V2Te3 (C2/m, No. 12) was studied in HSE, where its calculated band gap of the monolayer equals 0.00 eV. Within HSE, UIrS4 (P2/m, No. 10) is found to have a calculated band gap of the monolayer of 2.21 eV. CeYO2I2 (P4mm) was studied in HSE, where its calculated band gap of the monolayer equals 3.60 eV. Within HSE, CrNpSe4 (P2/m) is found to have a calculated band gap of the monolayer of 1.24 eV.